{"compound": "CoAuIn3", "space_group": "P3m1", "system": "(11-20) surface, 9.0 Å film", "method": "HSE06 hybrid DFT", "calculated band gap [eV]": 0.00}